First-principles data

Compound & System & Functional & Remark & Result \\
\hline
anatase TiO₂ co-doped with 1 Sb on Ti and 1 N on O sites per 8 formula units & lowest-energy configuration found, zero stress & r2SCAN+rVV10 & this method missed its lab check; these methods wrongly put other TiO2 phases below rutile & energy with the rutile phase taken as zero 39.0 meV per formula unit \\
gas-phase dissociative ionization e⁻ + MoCl4(NCMe) → MoCl4 + MeCN⁺ + 2 e⁻ & NCMe: acetonitrile & r2SCAN-D4//ωB97X-D3(BJ) & not checked against measurements & thermochemical threshold Eth(0 K) 12.48 eV \\
vacant O site in amorphous In–Ga–Zn oxide (In:Ga:Zn = 5:1:6) & Δμ = 0 relative to ½O₂, EF = CBM, sample 6 with 162 atoms & HSE06 (relaxed in HSE06) & a learned potential made the glass; not checked against measurements & formation energy at the most stable site in charge state +2 2.21 eV; formation energy at the most stable site in charge state 0 2.46 eV \\
hydroxylated monoclinic HfO2(-111), with 2.3 terminal OH and 2.3 bridging OH per nm² & surface O atom (bonded to 2 H and Hf; donating an H bond to O; 0.4 Å above the adsorbate-free surface's top heavy atom) beside reacted CF3COOH (split into C2F3O2 (on Hf) and H (on O)), coverage 0.76 per nm² & r2SCAN+rVV10 & other products may be lower & shortest O-H bond distance 0.97 Å; longest O-H bond distance 1.01 Å; interatomic distance between bonded O and Hf atoms 2.27 Å; length of the hydrogen bond donated to oxygen, measured between H and the acceptor 1.65 Å \\